Simulation summary

r²SCAN+rVV10 with HSE06 band edges gives SnO(001)/FeP₂(101) a valence offset (film less substrate) of 0.15 eV and a conduction offset (film less substrate) of -1.22 eV.

r²SCAN+rVV10 with HSE06 band edges predicts that WS₂(0001)/Cu₂WS₄(001) has a valence offset (film less substrate) of 0.88 eV and a conduction offset (film less substrate) of 0.08 eV.

r²SCAN+rVV10 with HSE06 band edges gives InGaP₂(112) [zincblende (110)]/ZnSnAs₂(110), fit 3 (remark: not checked against measurements) a valence offset (film less substrate) of -0.50 eV and a conduction offset (film less substrate) of 0.64 eV.

HSE06 predicts that F-43m BeTe(110) on Fd-3m Ge(110) has a valence offset (film less substrate) of -0.94 eV.